* Hf<sub>3</sub>Ag<sub>2</sub>La<sub>2</sub>O<sub>10</sub> (space group I4/mmm): rVV10 (remark: doubtful: it includes the strain energy of another functional's geometry) ΔE<sub>f</sub> -2.99 eV/atom
* Al<sub>8</sub>Au<sub>4</sub>Y (space group I4/mmm): DFT (PBE) ΔE<sub>f</sub> -0.34 eV/atom
* InScY<sub>2</sub>Ba<sub>4</sub>Se<sub>10</sub> (space group Cm): r2SCAN meta-GGA ΔE<sub>f</sub> -2.08 eV/atom
* In<sub>2</sub>CuCoLi<sub>4</sub> (space group R3m): DFT (PBE) (remark: doubtful: it includes the strain energy of another functional's geometry) ΔE<sub>f</sub> -0.08 eV/atom
* SnGeSi<sub>2</sub>O<sub>8</sub> (space group Pmmm): MACE-MPA-0+D3(BJ) (machine-learned potential) ΔE<sub>f</sub> -2.25 eV/atom
* NbTaHfN<sub>3</sub> (space group P3m1): DFT (PBEsol) ΔE<sub>f</sub> -1.43 eV/atom
* CaSc2Si2 (space group P4mm): DFT (PBEsol) ΔE<sub>f</sub> -0.25 eV/atom
* AuNi<sub>3</sub> (space group Pm-3m): DFT (PBEsol) ΔE<sub>f</sub> 0.09 eV/atom
* Pb2ZrSnO6 (space group P4/mmm): MACE-MPA-0 (machine-learned potential) ΔE<sub>f</sub> -2.03 eV/atom
* MnCdTe2 (space group P-3m1): RPBE ΔE<sub>f</sub> -0.25 eV/atom
* GeSi2O6 (space group C222): DFT-LDA (remark: doubtful: it includes the strain energy of another functional's geometry) ΔE<sub>f</sub> -2.68 eV/atom
* CrWNb<sub>2</sub>N<sub>2</sub> (space group P4mm): PET-OMat-S (machine-learned potential) ΔE<sub>f</sub> -0.68 eV/atom